Calculated properties

Na2Ba3Sr3Ca2B6N12 (space group #2), (01-1) surface by r2SCAN meta-GGA (remark: may be polar) -> γ_surf 1.20 J/m²